DFT results

V₉MoW [No. 8] (pressurized to 3 GPa) was studied in r2SCAN meta-GGA, where its d_max from W to its first coordination shell equals 3.048 Å and its relative change in volume ΔV/V0 equals -1.377 %.